DFT results

ZrSe2 (zirconium diselenide) [R-3m, No. 166], (0001) in-plane biaxial strain of -0.75%
functional: rev-vdW-DF2
energy relative to the unstrained cell: 1.243 meV/atom
mean in-plane stress, positive in tension: -0.966 GPa

β-zirconium monosilicide [Cmcm, No. 63], (010) in-plane biaxial strain of +1%
functional: MACE-MPA-0 (machine-learned potential)
energy relative to the unstrained cell: 3.885 meV/atom
mean in-plane stress, positive in tension: 3.422 GPa

hexagonal diamond silicon, (11-20) in-plane biaxial strain of +2%
functional: PET-OMAD-S (machine-learned potential)
energy relative to the unstrained cell: 9.278 meV/atom
mean in-plane stress, positive in tension: 3.657 GPa

2H-tungsten disulfide, biaxially strained by +2% in the (0001) plane, cell otherwise fixed
functional: r2SCAN+D3(BJ)
energy relative to the unstrained cell: 13.39 meV/atom
mean in-plane stress, positive in tension: 5.866 GPa